DFT results

LDA run on In5Hf3 [Pmmm] finished: computed VBM–CBM gap = 0.00 eV
SCAN+rVV10 run on In4Pt3Pd [Im-3m], -0.75% uniaxial strain along [110] finished: computed VBM–CBM gap = 0.00 eV
CAM-B3LYP run on HgCu2GeS4 [Fmm2] finished: computed VBM–CBM gap = 3.73 eV [measured: HgCu2GeS4 (high-temperature orthorhombic, Pmn21): band gap 1.6 eV]
HSE06 run on MoCa2SrN4 [Pmn2_1] finished: computed VBM–CBM gap = 3.71 eV
r2SCAN run on Hg3Mg2Te5 [I-4m2], +0.8% biaxial strain in the (001) plane finished: computed VBM–CBM gap = 0.65 eV
PBEsol run on K2SiAsP [Ima2], -2.4% uniaxial strain along [001] finished: computed VBM–CBM gap = 1.08 eV
HSE03 run on BaSiO3 [R-3m], +1.5% biaxial strain in the (0001) plane, other dimensions held finished: computed VBM–CBM gap = 4.68 eV
HSE06+D3(BJ) run on C10H18Br2N4Te2Sn [P-1] finished: computed VBM–CBM gap = 3.47 eV